Calculated properties

## ZrTiNbSb (space group #139)
WC results
density of states within about 0.2 eV of the Fermi level: 0.720 states/eV per atom

## Co4Pt5In (space group P4/mmm)
HSE06 results
remark: doubtful: the cell isn't fully relaxed
density of states within about 0.2 eV of the Fermi level: 0.288 states/eV per atom
spin polarisation near the Fermi level: -26.63 %
largest spin moment on one atom: 2.473 μB